First-principles data

compound; system; functional; remark; result
gaseous Ni(O)H; name: hydridooxonickel; B2GP-PLYP-D3(BJ)//ωB97X-D3(BJ); a ground state's spin is unsure; Eel(doublet) − Eel(quartet) 0.53 eV
Si-terminated HfSi(210) slab with SiBr2CH3 adsorbed (bulk axes b < c < a); -; r²SCAN+rVV10//rev-vdW-DF2; the same calculation in rev-vdW-DF2 missed its lab check; formation energy referenced to gas-phase CH4, SiH4, HBr and H2 -3.40 eV